First-principles data

The solute element Mo at the (0001)-oriented free surface of hexagonal elemental ruthenium (Ru) in P63/mmc (B ledge (close-packed, triangular-microfacet riser) in an alternating A/B step train on the (01-19) vicinal plane, not reconstructed, 10.5 Å mean terrace width, one Mo for each 8.1 Å of ledge, fcc-hollow molybdenum adatom on the terrace) was studied in DFT (PBEsol), where its height above the unrelaxed terrace equals 1.67 Å and its shortest Mo-Ru distance equals 2.32 Å.
Adsorbed atomic O on the (111) surface of Cu in Fm-3m (unreconstructed, with the A step (close-packed, with a square microfacet), on the vicinal (557) surface with terraces 12.4 Å wide, one O per 7.6 Å of step, with O in the terrace's middle, in an fcc hollow, bonded to 3 Cu of the terrace) was studied in DFT (PBEsol), where its height above the unrelaxed terrace equals 1.13 Å and its shortest O-Cu distance equals 1.88 Å.